| formula | theory | remark | dissociation energy at 0 K [eV] |
|---|---|---|---|
| gas-phase dissociation RhMeF⁻ → RhMe + F⁻ | ωB97M-V//ωB97X-D3(BJ) | not checked against measurements; a ground state's spin is unsure | 2.57 |